Calculated properties

Within r²SCAN, alpha-HO2Sc [Pnma] is found to have a Fröhlich coupling α of the holes of 3.90, a binding of the holes' large polaron of 348.2 meV, a mass of the holes' large polaron of 6.398 mₑ, an electronic permittivity behind the polarons of 3.65, a static permittivity behind the polarons of 11.8 and a mean energy of the longitudinal polar phonons of 84 meV.